Simulation summary

With PET-OMat-S (machine-learned potential), we obtain for Ge2 Ni1 Pt3 Si2 in Pm, no. 6 (+1.2% uniaxial strain along [001]) a volume per atom of 15.4 Å³ per atom.